Computed values

r2SCAN with HSE06 band edges run on B4C [Cm], F on C's site, site 2a at 0.82 0 0.7, in the growth that favours it most (remark: further charges may be stable) finished: formation energy with Fermi level at valence band top (charge +3) = 2.83 eV, formation energy with Fermi level at valence band top (charge +2) = 3.10 eV, formation energy with Fermi level at valence band top (charge +1) = 2.97 eV, formation energy with Fermi level at valence band top (charge 0) = 4.83 eV, formation energy with Fermi level at valence band top (charge -1) = 6.65 eV
r2SCAN with HSE06 band edges run on BaSi6N8 [Imm2], N vacancy, site 4c at 0.22 0 0.54, in the growth that favours it most finished: formation energy with Fermi level at valence band top (charge +2) = -1.06 eV, formation energy with Fermi level at valence band top (charge +1) = -0.91 eV, formation energy with Fermi level at valence band top (charge 0) = 2.44 eV, formation energy with Fermi level at valence band top (charge -1) = 6.18 eV, formation energy with Fermi level at valence band top (charge -2) = 10.42 eV, formation energy with Fermi level at valence band top (charge -3) = 15.10 eV
r2SCAN with HSE06 band edges run on alpha-Al2O3 [R-3c], substitutional P on the Al site (P_Al), growth conditions most conducive to defect formation (remark: further charges may be stable) finished: formation energy with Fermi level at valence band top (charge +2) = -4.39 eV, formation energy with Fermi level at valence band top (charge 0) = 5.10 eV, formation energy with Fermi level at valence band top (charge -1) = 11.16 eV, formation energy with Fermi level at valence band top (charge -2) = 17.57 eV, formation energy with Fermi level at valence band top (charge -3) = 24.99 eV, formation energy with Fermi level at valence band top (charge -4) = 32.33 eV
r2SCAN with HSE06 band edges run on KAg5S3 [P-62c], Ba on K's site, site 2a at 0 0 0, in the growth that favours it most finished: formation energy with Fermi level at valence band top (charge +1) = -0.58 eV, formation energy with Fermi level at valence band top (charge 0) = 0.59 eV